DFT results

rhombohedral Br₁₂PSc₇ in R3̄ | hybrid DFT (HSE06) | calculated energy band gap: 0.30 eV
monoclinic LaO₅SiTi in C2/c | hybrid DFT (HSE06) | calculated energy band gap: 3.01 eV